Computed values

bare Si(100), with buckled dimers (p(2×2)), band of the C-H stretch of CH2 bonded to C and N (mixed with the symmetric C-H stretch of CH3 bonded to N; the lower in wavenumber of 2 such; 2 modes per cell) at the reacting site after the step Hf(NEtMe)4 → Hf(NEtMe)3* + NEtMe*, 1.2 nm² cell by rev-vdW-DF2 (remark: the product may have lower forms) => mean bond length ⟨r⟩ of the stretching bonds 1.115 angstrom
α-quartz SiO2(0001) with 9.7 geminal silanols per nm², etch step (*O)2Si(OH)2 + HCOOH(g) → (*O)Si(OCHO)(OH)2 + *OH (HCOOH breaking the Si-O back bond), 1.44 nm² cell by transition-state theory on HSE06-D3(BJ)//r²SCAN+rVV10 (remark: r2SCAN+rVV10 missed its lab check on barriers) => log10 of the reaction rate per free site in s⁻¹ from the gas phase at 1 Torr and 25 °C -29.4, log10 of the reaction rate per free site in s⁻¹ from the gas phase at 1 Torr and 250 °C -16.8, log10 of the reaction rate per free site in s⁻¹ from the gas phase at 1 Torr and 600 °C -9.9, common logarithm of the rate coefficient in s⁻¹ for crossing the barrier from the adsorbed state at 25 °C -27.3, common logarithm of the rate coefficient in s⁻¹ for crossing the barrier from the adsorbed state at 250 °C -10.7, common logarithm of the rate coefficient in s⁻¹ for crossing the barrier from the adsorbed state at 600 °C -1.9
the reaction RuH2(PF3)4* + H* → RuH(PF3)4* + H2* on Ru(0001) by harmonic transition-state theory on rev-vdW-DF2 (remark: this method missed its lab check on barriers; a bond is so stretched that an adsorbate may be little more than its pieces; only an estimate, as no saddle converged) => log10 k_b (s⁻¹ per site, unit coverages) at 300 °C 2.6
gaseous Ta(NEtMe), name: (ethylmethylamido)tantalum by binary-encounter-Bethe (BEB) theory on Hartree-Fock orbitals with an ωB97M-V threshold (remark: not checked against measurements; its ionization threshold is unsure; Hartree-Fock's electronic state may differ from DFT's) => total ionization cross section at an incident electron energy of 50 eV 16.1 Å², total ionization cross section at an incident electron energy of 70 eV 16.6 Å², total ionization cross section at an incident electron energy of 100 eV 15.8 Å², total ionization cross section at an incident electron energy of 200 eV 12.2 Å², total ionization cross section at an incident electron energy of 500 eV 7.09 Å², total ionization cross section at an incident electron energy of 1000 eV 4.28 Å²